Computed values

Crystal  Space group  Case  Method  Result
ordered ZnSe0.2Te0.8  I-4m2  (100)-oriented surface, film 8.5 angstroms in thickness  HISS  ionization energy 6.0 eV
CuAu-I-type MnPd  -  -  PBEsol+DMFT  largest lasting moment of a d shell in the paramagnet 3.973 μB; largest instantaneous moment of a d shell 4.054 μB
Ga2AlAsSb2  P2  -  r2SCAN  lattice constant a 5.995 Å; lattice constant b 6.003 Å; lattice constant c 9.433 Å
aluminum oxychloride (AlOCl)  -  2D form  HSE06  electron affinity 3.3 eV